{"compound": "orthorhombic Al4CO4(110) covered by trigonal PtS2(0001)", "method": "r2SCAN+rVV10 with HSE06 band edges", "valence offset (film less substrate) [eV]": 1.08, "conduction offset (film less substrate) [eV]": -2.93}
{"compound": "cubic PbS(100)/cubic BaZrO3(100) junction, fit 3", "method": "r2SCAN+rVV10", "work of separation [J/m²]": 0.654, "shortest distance across [Å]": 2.63, "interface dipole [eV]": 0.459}
{"compound": "YSc3O6", "space_group": "P21/m", "system": "(10-3) surface", "method": "r2SCAN", "surface energy [J/m2]": 1.45}
{"compound": "orthorhombic FeP2(010) covered by cubic SiC2N4(111)", "method": "r2SCAN+rVV10 with HSE06 band edges", "valence offset (film less substrate) [eV]": -1.50, "conduction offset (film less substrate) [eV]": 2.45}
{"compound": "Pb3Y5", "space_group": "P63/mcm", "method": "r2SCAN", "remark": "the magnetic order is undecided", "net magnetic moment [μB/atom]": 0.05}
{"compound": "trigonal TiSe2(0001)/tetragonal TiSb2(112) junction", "method": "r2SCAN+rVV10", "work of separation [J/m²]": 0.566, "shortest distance across [Å]": 2.66, "contact potential [eV]": 1.07}
{"compound": "vacancy-ordered double perovskite Cs2ZrCl6(110) covered by ferroelectric orthorhombic ZrO2(110)", "method": "r2SCAN+rVV10 with HSE06 band edges", "valence offset (film less substrate) [eV]": 1.08, "conduction offset (film less substrate) [eV]": 1.66}
{"compound": "Pnma SrIn2O4(001) on P-4m2 Ga2AsP(100) [zincblende (110)]", "method": "r2SCAN+rVV10", "work of separation [J/m²]": 1.15, "shortest distance across [Å]": 1.66, "interface dipole [eV]": -0.750}
{"compound": "GeSn (Sn fraction 0.125)/Si0.3125Ge0.59375Sn0.09375 heterojunction on Ge0.9Sn0.1(001)", "method": "HSE06 with spin–orbit coupling", "electron barrier from the first layer into the second [eV]": 0.151, "hole barrier from the first layer into the second [eV]": 0.220, "theoretical first layer's gap [eV]": 0.280, "theoretical second layer's gap [eV]": 0.651}
{"compound": "tetragonal Li2CN2(101)/cubic GaAs(110) junction", "method": "r2SCAN+rVV10", "work of separation [J/m²]": 0.325, "shortest distance across [Å]": 2.03, "interface dipole [eV]": -1.36}
{"compound": "trigonal Ni2In3(0001)/fcc Pd(110) junction, fit 4", "method": "r2SCAN+rVV10", "work of separation [J/m²]": 3.97, "shortest distance across [Å]": 2.55, "contact potential [eV]": -0.509}
{"compound": "hexagonal MgTe(10-10) covered by orthorhombic Te2SO7(110)", "method": "r2SCAN+rVV10 with HSE06 band edges", "valence offset (film less substrate) [eV]": -2.51, "conduction offset (film less substrate) [eV]": -0.793}
{"compound": "cubic Sc4C3(110)/tetragonal CuGaS2(110) junction", "method": "r2SCAN+rVV10", "work of separation [J/m²]": 2.48, "shortest distance across [Å]": 1.92, "interface dipole [eV]": -2.26}
{"compound": "tetragonal Li2CN2(101) covered by orthorhombic Si2N2O(110)", "method": "r2SCAN+rVV10 with HSE06 band edges", "valence offset (film less substrate) [eV]": -1.11, "conduction offset (film less substrate) [eV]": 0.623}
{"compound": "amorphous Y0.5Zr0.5O1.27N0.32 on 4H-SiC", "method": "r2SCAN", "remark": "a learned potential made the glass", "insulator density [g/cm³]": 5.15, "insulator's optical permittivity": 4.63}
{"compound": "monoclinic MgWO4(010)/tetragonal HgCdTe2(100) [zincblende (110)] junction, fit 2", "method": "r2SCAN+rVV10", "work of separation [J/m²]": 0.231, "shortest distance across [Å]": 3.07, "interface dipole [eV]": 0.252}
{"compound": "fcc Ni(111)/cubic BP(111)B junction", "method": "r2SCAN+rVV10", "remark": "this method failed a lab check: work of separation", "work of separation [J/m²]": 3.11}
{"compound": "cubic GaP(110) covered by orthorhombic Sb2Se3(101), fit 2", "method": "r2SCAN+rVV10 with HSE06 band edges", "valence offset (film less substrate) [eV]": -0.469, "conduction offset (film less substrate) [eV]": -1.34}
{"compound": "tetragonal Sn(110)/CsCl-type TmTl(110) junction, fit 2", "method": "r2SCAN+rVV10", "work of separation [J/m²]": 1.69, "shortest distance across [Å]": 3.07, "contact potential [eV]": 0.647}
{"compound": "cubic MgAg(110)/perovskite LaLuO3(100)", "method": "r2SCAN+rVV10 with HSE06 band edges", "remark": "this method failed a lab check: a barrier's change between two metals on one substrate", "electron barrier [eV]": 2.22, "hole barrier [eV]": 4.34}
{"compound": "tetragonal TeO2(110) covered by cubic GaP(111)B", "method": "r2SCAN+rVV10 with HSE06 band edges", "valence offset (film less substrate) [eV]": 2.11, "conduction offset (film less substrate) [eV]": 0.194}
{"compound": "P63/mmc Er(0001) on P63/mmc Ho(0001)", "method": "r2SCAN+rVV10", "work of separation [J/m²]": 2.68, "shortest distance across [Å]": 3.46, "contact potential [eV]": -0.00393}
{"compound": "Ni2Si–AlAs(110) interface", "method": "r2SCAN", "interface energy [J/m²]": 1.52}
{"compound": "BiAl2Sb", "space_group": "I-42d", "method": "r2SCAN+rVV10", "formation energy [eV/atom]": -0.10}
{"compound": "P63/mmc MoS2(0001) on P212121 BaSiO3(001)", "method": "r2SCAN+rVV10 with HSE06 band edges", "valence offset (film less substrate) [eV]": 1.22, "conduction offset (film less substrate) [eV]": -3.79}
{"compound": "Pt(100)/InSe monolayer contact", "method": "r2SCAN+rVV10", "unrelaxed work of separation [J/m²]": 1.30, "spacing [Å]": 2.15, "work function of the contact [eV]": 5.81, "change of vacuum level on adding the sheet [eV]": -1.07}
{"compound": "fcc Cu(111)/cubic PbS(100) junction", "method": "r2SCAN+rVV10", "remark": "this method failed a lab check: work of separation", "work of separation [J/m²]": 1.18}
{"compound": "Fm-3m Pb(100) on F-43m CuCl(110), fit 2", "method": "r2SCAN+rVV10", "remark": "this method failed a lab check: work of separation", "work of separation [J/m²]": 0.407}
{"compound": "rocksaline MgMoN2(0001)/tetragonal Sr4As2O(001) junction", "method": "r2SCAN+rVV10", "work of separation [J/m²]": 1.77, "shortest distance across [Å]": 2.46, "interface dipole [eV]": 1.01}
{"compound": "monoclinic MoO2(010)/cubic HfO2(111) junction", "method": "r2SCAN+rVV10", "shortest distance across [Å]": 1.80, "interface dipole [eV]": 1.00}
{"compound": "TaNbO2N2", "space_group": "P21", "method": "r2SCAN", "net magnetic moment [μB/atom]": 0.00}
{"compound": "orthorhombic AlGaN2(100) [wurtzite (11-20)]/cubic Si(110) junction, fit 2", "method": "r2SCAN+rVV10", "work of separation [J/m²]": 2.08, "shortest distance across [Å]": 1.80, "interface dipole [eV]": -0.918}